Within r2SCAN+U, Sr2MnAlO6 (Fm-3m) is found to have a nearest neighbours (Al–O) of 1.90 Å, a nearest neighbours (Mn–O) of 1.90 Å and a nearest neighbours (Sr–O) of 2.69 Å. Within DFT (r2SCAN), Ca3NiC4 (C2/m) is found to have a width of hyperbolic range of 0.00 eV and a mean interband ε2 from 800 to 2500 nm of 10.